Ni₄GeSi₃ in No. 6
functional: PBE
a-axis length: 5.256 Å
b: 3.365 Å
lattice parameter c: 5.701 Å
calculated density: 6.450 g/cm3
average distance from each atom to its closest neighbor: 2.304 Å
angle between the a and c axes of the conventional cell: 90.06 degrees

FeTa2O6 in P42/mnm, no spin
functional: r2SCAN
a-axis length: 4.730 Å
lattice parameter c: 8.861 Å
calculated density: 8.607 g/cm3
average distance from each atom to its closest neighbor: 1.980 Å
observed: FeTa2O6 (tapiolite, P42/mnm): a = 4.75 Å, density 7.9 g/cm³ (298 K)

Zr₂Fe₂NiSi₄ in No. 64
functional: PBE
a-axis length: 5.249 Å
b: 13.88 Å
lattice parameter c: 6.796 Å

SnSi₃C₄ in No. 215, (111)-plane biaxial strain: -0.5%
functional: PBEsol
a-axis length: 4.510 Å
calculated density: 4.543 g/cm3
average distance from each atom to its closest neighbor: 1.931 Å
min. Si–1NN distance: 1.907 Å
largest Si–ligand distance in the first coordination shell: 1.914 Å
out-of-plane strain normal to (111): 0.157 %

Sc₃Al₂BN₆ in No. 156
functional: PBE
a-axis length: 3.263 Å
lattice parameter c: 15.54 Å
calculated density: 3.289 g/cm3
average distance from each atom to its closest neighbor: 1.880 Å

WMoSe₄ in No. 11
functional: PBE+D3(BJ)
a-axis length: 5.910 Å
b: 3.276 Å
lattice parameter c: 12.57 Å
calculated density: 8.159 g/cm3
average distance from each atom to its closest neighbor: 2.540 Å
angle between the a and c axes of the conventional cell: 94.85 degrees

Ta3NbN4 in C2
functional: r2SCAN
a-axis length: 4.109 Å
b: 10.27 Å
lattice parameter c: 4.109 Å
calculated density: 13.25 g/cm3
average distance from each atom to its closest neighbor: 2.216 Å
angle between the a and c axes of the conventional cell: 90.03 degrees

Zr₂Mo₂C₃Si in No. 186
functional: r2SCAN
a-axis length: 3.206 Å
lattice parameter c: 23.15 Å
calculated density: 7.068 g/cm3
average distance from each atom to its closest neighbor: 2.262 Å
min. Si–1NN distance: 2.586 Å
largest Si–ligand distance in the first coordination shell: 2.832 Å

Zr₂MoN₃ in No. 164
functional: PBEsol
a-axis length: 3.181 Å
lattice parameter c: 7.608 Å
calculated density: 7.982 g/cm3
average distance from each atom to its closest neighbor: 2.218 Å
min. Mo–1NN distance: 2.189 Å
largest Mo–ligand distance in the first coordination shell: 2.189 Å

BaSrHf₂O₆ in No. 123, under an applied pressure of 7.5 GPa
functional: PBE
a-axis length: 4.120 Å
lattice parameter c: 8.238 Å
calculated density: 8.051 g/cm3
average distance from each atom to its closest neighbor: 2.221 Å
min. O–1NN distance: 2.034 Å
largest O–ligand distance in the first coordination shell: 2.086 Å

SiGe in R-3m, +1% uniaxial strain along [0001]
functional: LDA
a-axis length: 3.895 Å
lattice parameter c: 19.25 Å
calculated density: 3.967 g/cm3
average distance from each atom to its closest neighbor: 2.368 Å
min. Si–1NN distance: 2.346 Å
largest Si–ligand distance in the first coordination shell: 2.390 Å

GeSi₂O₆ in No. 5, (001)-plane biaxial strain: +2%
functional: PBE
a-axis length: 8.983 Å
b: 5.105 Å
lattice parameter c: 5.533 Å
calculated density: 2.942 g/cm3
average distance from each atom to its closest neighbor: 1.645 Å
min. Ge–1NN distance: 1.753 Å

AgCuCl2 in R-3m
functional: PBEsol
a-axis length: 3.587 Å
lattice parameter c: 19.19 Å
calculated density: 5.647 g/cm3
average distance from each atom to its closest neighbor: 2.560 Å

Rb2Co4Zn2O7 in P42/mnm
functional: PBE+U
a-axis length: 11.01 Å
lattice parameter c: 3.442 Å

NbWMo₆ in No. 47, uniaxial strain ε = +2.4% along [100]
functional: PBE
a-axis length: 3.255 Å
b: 6.327 Å
lattice parameter c: 6.327 Å
calculated density: 10.86 g/cm3
average distance from each atom to its closest neighbor: 2.758 Å
min. W–1NN distance: 2.768 Å

TbV₂Fe₁₀ in No. 71
functional: PBE
a-axis length: 4.674 Å
b: 8.436 Å
lattice parameter c: 8.512 Å